DFT results

We ran r²SCAN on Ge3 La2 Si1 (space group Imm2) and found that its L* (CIELAB colour) is 79, its CIELAB red-green coordinate a* is 3, its yellowness (b*) is 6 and its C*ab is 6.
When Ca2 Rh5 Si4 (space group Fmmm) is calculated with r²SCAN, the L* (CIELAB colour) is 77, the CIELAB red-green coordinate a* is 1, the yellowness (b*) is 5 and the C*ab is 5.
We ran r²SCAN on Pd1 Sn1 Ti1 (space group P6₃/mmc) and found that its L* (CIELAB colour) is 76, its CIELAB red-green coordinate a* is -2, its yellowness (b*) is 6 and its C*ab is 6.
We ran r2SCAN+rVV10 on Mo2 S1 Se2 Te1 (space group P3m1) and found that its L* (CIELAB colour) is 72, its CIELAB red-green coordinate a* is -2, its yellowness (b*) is -2 and its C*ab is 3.
We ran r²SCAN on Sr2Pd4Ga3Bi (space group P-4m2) and found that its L* (CIELAB colour) is 86, its CIELAB red-green coordinate a* is -1, its yellowness (b*) is 15 and its C*ab is 15.
We ran r²SCAN on Ge3 In1 Pd4 Y2 (space group P-4m2) and found that its L* (CIELAB colour) is 76, its CIELAB red-green coordinate a* is 7, its yellowness (b*) is 9 and its C*ab is 11.
We ran r2SCAN+rVV10 on Bi1 La4 Sb1 Te2 (space group P2/m) and found that its L* (CIELAB colour) is 63, its CIELAB red-green coordinate a* is -1, its yellowness (b*) is -3 and its C*ab is 4.
We ran r²SCAN on Ir1 Mg2 Zn3 (space group R-3m) and found that its L* (CIELAB colour) is 77, its CIELAB red-green coordinate a* is 0.00, its yellowness (b*) is 3 and its C*ab is 3.
We ran r²SCAN on HfZrMoPt (space group F-43m) and found that its L* (CIELAB colour) is 79, its CIELAB red-green coordinate a* is 2, its yellowness (b*) is 4 and its C*ab is 5.
We ran r²SCAN on Au1 Cu3 Y2 (space group Fmmm) and found that its L* (CIELAB colour) is 86, its CIELAB red-green coordinate a* is 2, its yellowness (b*) is 26 and its C*ab is 26.
We ran r²SCAN on Co4 Mg1 Zr3 (space group R-3m) and found that its L* (CIELAB colour) is 76, its CIELAB red-green coordinate a* is 0.00, its yellowness (b*) is -2 and its C*ab is 2.
When WRuB4 (space group P-6m2) is calculated with r²SCAN, the L* (CIELAB colour) is 71, the CIELAB red-green coordinate a* is 0.00, the yellowness (b*) is -4 and the C*ab is 4.
We ran r²SCAN on YRu2IrC (space group P4/mmm) and found that its L* (CIELAB colour) is 77, its CIELAB red-green coordinate a* is -2, its yellowness (b*) is -3 and its C*ab is 4.
When Au1 Sr2 Zn7 (space group P-4m2) is calculated with r²SCAN, the L* (CIELAB colour) is 88, the CIELAB red-green coordinate a* is 1, the yellowness (b*) is 2 and the C*ab is 3.
We ran r²SCAN on Au4 Ba2 Si3 Zn1 (space group P-4m2) and found that its L* (CIELAB colour) is 80, its CIELAB red-green coordinate a* is -4, its yellowness (b*) is 6 and its C*ab is 7.
When Ni2 Te1 Th2 (space group C2/m) is calculated with r²SCAN, the L* (CIELAB colour) is 71, the CIELAB red-green coordinate a* is 0.00, the yellowness (b*) is -3 and the C*ab is 3.